Calculated properties

HSE06+D3(BJ) predicts that ordered HfTe₁.₂₅S₀.₇₅ (space group Cm) (remark: doubtful: it includes the strain energy of another functional's geometry) has an energy of mixing from HfS2 and HfTe2 in the P-3m1 structure of 30.16 meV/atom.